{"formula": "amorphous multicomponent oxide with In, Ga and Zn cations in a mole ratio of 3:1:2", "case": "O atom (bonded to 2 In and 1 Zn at 1.96 to 2.34 Å), defect-free quenched configuration #3", "xc": "r2SCAN", "remark": "such values missed their lab check; a learned potential made the glass; the sign means little, as η is near 1", "quadrupole coupling C_Q of ¹⁷O [MHz]": -4.73, "field-gradient asymmetry η": 0.90}
{"formula": "InGaZnO4 in the amorphous phase", "case": "O atom (bonded to 2 In and 1 Ga; 3.09 Å from the defect) at an O vacancy holding one H (charge +1; as H on metal; the missing O was bonded to 3 In and 1 Zn; nearest metals Zn at 1.8 Å, In at 2.2 Å, In at 2.3 Å, In at 2.5 Å and Zn at 3.0 Å)", "xc": "LAK on r2SCAN geometries", "remark": "such values missed their lab check; a learned potential made the glass", "quadrupole coupling C_Q of ¹⁷O [MHz]": 4.20}
{"formula": "amorphous In-Ga-Zn oxide (In:Ga:Zn = 5:1:6)", "case": "O atom (bonded to 3 In and 1 Zn; 2.60 Å from the defect) at interstitial H (charge -1; as H on metal; nearest metals In at 1.9 Å, In at 1.9 Å, In at 2.8 Å, Zn at 3.0 Å and Zn at 3.2 Å)", "xc": "HSE06 on r2SCAN geometries", "remark": "such values missed their lab check; a learned potential made the glass; usually not the lowest form at this charge", "quadrupole coupling C_Q of ¹⁷O [MHz]": -1.59}
{"formula": "amorphous Ga-Zn-O with Ga:Zn = 2:1", "case": "O atom (bonded to 3 Ga; 2.83 Å from the defect) at an O vacancy holding two H (charge 0; as two H on metals; the missing O was bonded to 3 Ga; nearest metals Ga at 1.9 Å, Ga at 2.0 Å, Ga at 2.4 Å, Ga at 3.3 Å and Ga at 3.4 Å)", "xc": "LAK on r2SCAN geometries", "remark": "such values missed their lab check; a learned potential made the glass", "quadrupole coupling C_Q of ¹⁷O [MHz]": 5.55}